Simulation summary

hexagonal potassium germanium fluoride in P63mc, (10-10) slab, terminated by a half layer of K over F, from the bulk band edges by r²SCAN -> CBM depth below vacuum 0.70 eV